- cubic zinc(II) sulfide: HSE06 theoretical least direct gap 3.28 eV, density 4.05 g/cm³, energy above competing phases -604 meV/atom [measured: band gap 3.7 eV (zincblende, 300 K), density 4.09 g/cm³ (sphalerite)]
- triclinic Nb₂SiTe₄ (P-1), temperature: 300: r2SCAN+rVV10 lattice thermal conductivity in its best direction at 300 K by the Boltzmann equation in r2SCAN 19.10 W/(m K), mean lattice thermal conductivity with one isotope of each element at 300 K by the Boltzmann equation in r2SCAN 13.08 W/(m K), share of the heat-carrying phonons' scattering that is by four-phonon collisions at 300 K by the Boltzmann equation in r2SCAN 2.5 %, free path beyond which half of the heat is carried at 300 K by the Boltzmann equation in r2SCAN 129.2 nm, lattice thermal conductivity along a at 300 K by the Boltzmann equation in r2SCAN 3.12 W/(m K), lattice thermal conductivity along b at 300 K by the Boltzmann equation in r2SCAN 17.43 W/(m K)